Calculated properties

Task: estimate the r2SCAN result for Pd4BiSe in Imma, No. 74.
Answer: Vzz(Bi) -30.4 ×10²¹ V/m², EFG asymmetry (Bi) 0.74, magnitude of CQ(Bi) 311 MHz, highest Bi NQR frequency 49.4 MHz, Vzz(Se) -12.8 ×10²¹ V/m² and EFG asymmetry (Se) 0.02

Task: estimate the r2SCAN result for Sr5Ag2F12 in C2/m, No. 12.
Answer: electronic band gap at the r2SCAN level without SOC 3.17 eV

Task: estimate the r²SCAN+rVV10 result for RbTlSe in P2_1/m, No. 11.
Answer: conduction-band effective mass 0.37 m_e

Task: estimate the r²SCAN+rVV10 result for C10H16O in P21.
Answer: E_hull 94 meV atom⁻¹, atomization energy per atom 4.54 eV atom⁻¹ and crystallographic density Dx 1.22 g/cm^3

Q: What does r²SCAN+U give for Na2CrMoO4 in P2/m?
A: The conduction-band effective mass is 1.70 m_e.

Task: estimate the r2SCAN result for SrY2Rh9 in R-3m, No. 166.
Answer: formation enthalpy -0.5 eV atom⁻¹

Q: What does r²SCAN+U give for MnWO4 in C2/c, No. 15?
A: The average partial charge on manganese by Bader partitioning is 1.62 e, the average partial charge on tungsten by Bader partitioning is 3.14 e and the average partial charge on oxygen by Bader partitioning is -1.19 e.

Q: What does HSE06 give for Cu(HSeO3)2·2H2O in P2_1/c, No. 14?
A: The maximum magnitude of the atomic-sphere moment μ(Cu) is 0.77 μB.

Q: What does r2SCAN give for V3Cr2Au in P4/mmm, No. 123?
A: The magnetic moment is 0.3 μ_B/atom.

Q: What does r2SCAN give for La3Pt4Sn4 in Immm?
A: The La 5d partial density of states at the Fermi level per eV per La atom is 0.74, the La 4f partial density of states at the Fermi level per eV per La atom is 0.086, the Pt 5d partial density of states at the Fermi level per eV per Pt atom is 0.30, the Sn 5s partial density of states at the Fermi level per eV per Sn atom is 0.029 and the Sn 5p partial density of states at the Fermi level per eV per Sn atom is 0.45.

Q: What does HSE06 give for V2Se3 in P21/m?
A: The calculated direct gap Eg^dir is 1.07 eV.

Task: estimate the r2SCAN result for AgBiIn4S8 in R3m, No. 160.
Answer: electron effective mass in the ab plane 0.25 m_e and me*[001] 0.21 m_e

Task: estimate the r2SCAN result for Y11Co4Ga9 in Cmmm, No. 65.
Answer: N(EF) 0.48 per eV per atom

Task: estimate the r2SCAN result for Y6SnSe3S2 in C2/m, No. 12.
Answer: resistivity × MFP, worst axis 40.0 ×10⁻¹⁶ Ω m²

Task: estimate the r2SCAN result for cubic perovskite KMgCl3.
Answer: me* (DOS) 0.39 m_e, conduction-band effective DOS at 300 K 6e+18 per cm³, gap to the next-higher conduction band 0.84 eV, hole effective mass 1.8 m_e, density-of-states mass md* for holes 7.2 m_e and effective DOS Nv (T = 300 K) 4.8e+20 per cm³

Q: What does r2SCAN give for Ca(AsF6)2 in I-42d, No. 122?
A: The formation enthalpy is -2.7 eV atom⁻¹.

Q: What does r2SCAN give for Ga3Al13 in Amm2?
A: The N(EF) is 0.38 per eV per atom.

Task: estimate the r²SCAN with spin–orbit coupling result for C18H11BF2N2O2 in P2_1, No. 4.
Answer: VB spin splitting 0.00 meV and energy separation of the spin-split conduction bands 0.00 meV

Q: What does r2SCAN give for Zr3PdCu2Al3 in P-62m, No. 189?
A: The Vzz(Zr) is -6.86 ×10²¹ V/m², the EFG asymmetry (Zr) is 0.45, the magnitude of CQ(Zr) is 29.2 MHz, the highest Zr NQR frequency is 8.44 MHz, the Vzz(Pd) is -5.15 ×10²¹ V/m² and the EFG asymmetry (Pd) is 0.00.

Q: What does r2SCAN give for KCu3P3O8F6 in C2/c, No. 15?
A: The E_hull is 22 meV atom⁻¹, the atomization energy per atom is 4.58 eV atom⁻¹ and the crystallographic density Dx is 3.41 g/cm^3.

Q: What does r2SCAN give for SrV2O6 in C2/m, No. 12?
A: The K/G is 1.18, the vl is 4.05 km s⁻¹, the speed of sound (transverse waves) is 2.56 km s⁻¹, the average sound speed v_avg is 2.81 km s⁻¹, the Debye characteristic temperature is 337 K and the κ_min is 0.82 W/m-K.

Q: What does r2SCAN give for Li2SnF6 in P-31m, No. 162?
A: The Vzz(F) is 12.2 ×10²¹ V/m² and the EFG asymmetry (F) is 0.21.

Task: estimate the r²SCAN+rVV10 result for Tl2ReOCl5 in I4mm, No. 107.
Answer: shortest Re–O distance 1.68 Å, shortest Re–Cl distance 2.38 Å and shortest Tl–Cl distance 3.33 Å

Q: What does r2SCAN give for NbRuPtGa in I-4m2, No. 119?
A: The number of 4s electrons per gallium atom in filled states is 1.1, the Ga 4s-band center vs. EF (occupied states) is -7.79 eV, the number of 4p electrons per gallium atom in filled states is 2.3 and the Ga 4p-band center vs. EF (occupied states) is -4.11 eV.

Q: What does r²SCAN+rVV10 give for Cs2ThS3 in C2/m, No. 12?
A: The hole effective mass at 14° from the a axis is 0.96 m_e, the hole effective mass along the b axis is 1.6 m_e and the hole effective mass at 14° from the c* axis is 5.1 m_e.

Q: What does r2SCAN give for V5Ru6Rh in Immm, No. 71?
A: The V 3d partial density of states at the Fermi level per eV per V atom is 0.89, the Ru 4d partial density of states at the Fermi level per eV per Ru atom is 0.56 and the Rh 4d partial density of states at the Fermi level per eV per Rh atom is 0.91.

Task: estimate the r²SCAN shifted to the HSE06 gap result for MgCdP2O7 in C2, No. 5.
Answer: direct absorption onset at α = 1 μm⁻¹ 6.42 eV, calculated offset of the absorption onset above the band gap 0.65 eV, direct absorption onset at α = 10 μm⁻¹ 7.50 eV, direct absorption coefficient at 589 nm 0.00 per μm and η_max of an ideal 0.5 μm thick solar cell (direct transitions only) 0.0 %

Task: estimate the r2SCAN result for Ag9Si2O8(NO3) in P1, No. 1.
Answer: electron mass 16° off the [1−10] direction 0.41 m_e, electron mass 20° off the [101] direction 0.56 m_e and electron mass 14° off the [110] direction 0.93 m_e

Task: estimate the r2SCAN result for Cs2(H3PO4)(SeO4) in P2_1/c, No. 14.
Answer: mean Cs Bader volume 37.0 Å^3, mean H Bader volume 1.3 Å^3, mean P Bader volume 3.0 Å^3, mean Se Bader volume 8.8 Å^3 and mean O Bader volume 19.0 Å^3

Task: estimate the r2SCAN result for CoPd2S4 in Imma, No. 74.
Answer: CIE L* 76, colour parameter a* -2, yellowness (b*) 5 and chroma C* 6

Task: estimate the r2SCAN result for Ba2Pd3As in Pmm2, No. 25.
Answer: Vzz(As) -10.9 ×10²¹ V/m², EFG asymmetry (As) 0.46, magnitude of CQ(As) 81.8 MHz and highest As NQR frequency 42.3 MHz

Task: estimate the r²SCAN+rVV10 result for PbSnIBr3 in Cmcm.
Answer: conduction-band effective mass 0.40 m_e